Calculated properties

- V3O4F2 (space group C2/m): r²SCAN+U mean Bader charge (V) 2.08 e, mean Bader charge (O) -1.17 e, mean Bader charge (F) -0.77 e
- La5IrAu2 (space group Pbam): DFT-r2SCAN mean Bader charge (La) 1.18 e, mean Bader charge (Ir) -2.09 e, mean Bader charge (Au) -1.89 e
- HoRhGe2 (space group Immm): DFT-r2SCAN mean Bader charge (Ho) 1.65 e, mean Bader charge (Rh) -1.04 e, mean Bader charge (Ge) -0.30 e
- Ag5In2Ga4 (space group C2/m): DFT-r2SCAN mean Bader charge (Ag) -0.18 e, mean Bader charge (In) 0.33 e, mean Bader charge (Ga) 0.06 e
- Sc2Mg2Zn15 (space group R-3m): DFT-r2SCAN mean Bader charge (Sc) 1.50 e, mean Bader charge (Mg) 1.50 e, mean Bader charge (Zn) -0.40 e
- CuAg9Au2 (space group P-1): DFT-r2SCAN mean Bader charge (Cu) 0.19 e, mean Bader charge (Ag) 0.05 e, mean Bader charge (Au) -0.32 e
- TaPd4Pt (space group C2/m): DFT-r2SCAN mean Bader charge (Ta) 1.65 e, mean Bader charge (Pd) -0.28 e, mean Bader charge (Pt) -0.53 e
- RbKCO3 (space group C2/c): DFT-r2SCAN mean Bader charge (Rb) 0.87 e, mean Bader charge (K) 0.87 e, mean Bader charge (C) 2.31 e, mean Bader charge (O) -1.35 e
- Nd2Zr2O7 (space group Fd-3m): DFT-r2SCAN mean Bader charge (Nd) 2.24 e, mean Bader charge (Zr) 2.69 e, mean Bader charge (O) -1.41 e
- BaCoSi2 (space group R-3m): DFT-r2SCAN mean Bader charge (Ba) 1.11 e, mean Bader charge (Co) -0.71 e, mean Bader charge (Si) -0.20 e
- Cu5Ge (space group R32): DFT-r2SCAN mean Bader charge (Cu) 0.01 e, mean Bader charge (Ge) -0.05 e
- V2Ni (space group P42/mnm): DFT-r2SCAN mean Bader charge (V) 0.57 e, mean Bader charge (Ni) -1.14 e